{"formula": "Ni2GaGe", "sg": "P21", "xc": "DFT (r2SCAN)", "interband ε2 (0.5 eV)": 46, "interband ε2 (0.75 eV)": 18, "interband ε2 (1 eV)": 18, "interband ε2 (1.25 eV)": 36, "interband ε2 (1.5 eV)": 38, "interband ε2 (2 eV)": 24}
{"formula": "La₄GeSi", "sg": "Pmmn", "xc": "DFT (r2SCAN)", "magnetic moment [μB per atom]": 0.00}